Computed values

r²SCAN gives the (001) surface of NbSi (space group P213) (10.0 Å film) an average nearest-neighbor distance ⟨d_NN⟩ of 2.594 angstrom, a film thickness t from the outermost nuclear positions of 8.188 angstrom and a smallest interatomic separation of 2.566 angstrom.

r²SCAN predicts that a (0 0 1)-oriented surface of CaWF₆ (space group Fm3̄m, No. 225) (12.6-Å-thick slab) has a theoretical energy band gap of 0.00 eV.